Simulation summary

DFT (PBE) predicts that HfZrSe4 (space group I-4m2, tetragonal) has a crystal density of 5.982 g/cm3, an avg. NN distance r_NN of 2.661 angstrom, an a-axis length of 5.331 angstrom, a c of 11.44 angstrom and a ⟨d_NN⟩ (Se site, 3-fold coordination) of 2.670 angstrom.